DFT results

- bare Ta(110), ordered monolayer of the thiol C7H8S (R-SH → RS* + ½ H2, R = benzyl), 3.72 molecules per nm², 2 per cell: rev-vdW-DF2 (remark: this kind of calculation missed its lab check; such tilts were far too large; a ring has leant over, and binds through its carbons) average tilt of the tails away from the perpendicular to the surface 76 degrees
- bare NiAl(110), ordered monolayer of the amine C4H11N (R-NH2 → RNH2*, R = butyl), 3.46 molecules per nm², 2 per cell: rev-vdW-DF2 (remark: this kind of calculation missed its lab check; such tilts were far too large) average tilt of the tails away from the perpendicular to the surface 64 degrees
- pristine GaN(10-10), ordered monolayer of the thiol C6HF5S (R-SH → RS* + H*, R = pentafluorophenyl, H* on a surface anion), 4.06 molecules/nm², 2 per cell: rev-vdW-DF2 (remark: this kind of calculation missed its lab check; such tilts were far too large) average tilt of the tails away from the perpendicular to the surface 26 degrees
- clean wurtzite ZnO(10-10), ordered monolayer of the phosphonic acid C11H25O4P (R-PO(OH)2 → RPO3H* + H*, R = 11-hydroxyundecyl, H* on a surface anion), 3.98 molecules/nm², 2 per cell: rev-vdW-DF2 (remark: this kind of calculation missed its lab check; such tilts were far too large; a proton has passed between the heads, so the equation gives their average form) average tilt of the tails away from the perpendicular to the surface 43.5 degrees
- uncovered (110) surface of TiO2 with the rutile structure, ordered monolayer of the thiol C11H24S (R-SH → RS* + H*, R = undecyl, H* on a surface anion), 5.23 molecules/nm², 2 per cell: rev-vdW-DF2 (remark: this kind of calculation missed its lab check; sensitive to the slab's thickness; such tilts were far too large; not every molecule is bonded to the surface; protons moved, so the layer isn't quite the equation's product) average tilt of the tails away from the perpendicular to the surface 27 degrees
- bare CoSi2(111), ending in a Si-Co-Si trilayer, ordered monolayer of the thiol C6H6S (R-SH → RS* + ½ H2, R = phenyl), 3.28 molecules/nm², 2 per cell: rev-vdW-DF2 (remark: this kind of calculation missed its lab check; such tilts were far too large) average tilt of the tails away from the perpendicular to the surface 48.5 degrees